Computed values

| Crystal | Symmetry | System | Functional | Volume [Å³ per atom] |
|---|---|---|---|---|
| BaHBrCl | Pm, No. 6 | at 2 GPa | hybrid DFT (HSE06) | 26 |